With HSE, we obtain for the Ba-S pair (Ba<sub>Hf</sub>–S<sub>O</sub>) in monoclinic hafnium oxide (charge -1, spin 1/2, on the O site with 3 Hf at a mean 2.08 Å, about C1 symmetry, nucleus: O with 3 Hf at 2.10 to 2.15 Å, 2.54 Å from the atom with the most spin) (remark: this charge is never the stable one) a ¹⁷O isotropic hyperfine coupling constant of -13.7 MHz, a uniaxial hyperfine constant b of the oxygen-17 nucleus (A∥ = a + 2b) of -7.54 MHz, an oxygen-17 quadrupole coupling constant (QCC) of 1.71 MHz, a quadrupolar asymmetry parameter η<sub>Q</sub> of 0.72, a net spin within the atom's Voronoi cell of 0.045 electrons and a spin-up minus spin-down s occupation in the atom's PAW sphere of 0.002 electrons. Calculations on the Mg-Zn pair (Mg<sub>Al</sub>–Zn<sub>Al</sub>) in alpha-alumina (charge 0, spin 1, about C1 symmetry, nucleus: O with 2 Al at 1.84 to 1.93 Å, 1 Mg at 1.99 Å and 1 Zn at 2.24 Å, with the most spin) with PBEsol on HSE06 geometries yield a ¹⁷O isotropic hyperfine coupling constant of -9.16 MHz, a uniaxial hyperfine constant b of the oxygen-17 nucleus (A∥ = a + 2b) of -35.5 MHz, an oxygen-17 quadrupole coupling constant (QCC) of -8.03 MHz and a net spin within the atom's Voronoi cell of 0.453 electrons.